* Mo5O12 (space group P213): HSE06 hybrid DFT magnetic moment 0.00 μB per atom
* monoclinic CoTaTe2 (space group #14): r2SCAN meta-GGA magnetic moment 0.00 μB per atom
* tetragonal Mg3HgSn4As8 (space group #81): r2SCANh magnetic moment 0.00 μB per atom
* monoclinic Ga2Sb4O9 (space group #4): r2SCAN+rVV10 magnetic moment 0.00 μB per atom